Calculated properties

According to HSE06 + transition-state theory with a kT/h prefactor, a Si dangling bond (backed by three C) near the interface of nitrided SiO2 on the polar faces of 4H-SiC (0.7 Å into the 4H-SiC from interface 1, the Si face, (0001), of 4H-SiC against nitrided SiO2, total charge 0, reaction: Si• + HCl → Si-Cl + H) (remark: one path at one site in one model; not checked against measurements) has a log10 of the ZPE-corrected forward rate constant in s⁻¹ at 125 °C of 10.8, a log10 of the ZPE-corrected forward rate constant in s⁻¹ at 400 °C of 11.9, a log10 k_−1 (k_−1 in s⁻¹, reverse step, ZPE-corrected) at 125 °C of 4.5 and a log10 k_−1 (k_−1 in s⁻¹, reverse step, ZPE-corrected) at 400 °C of 8.1.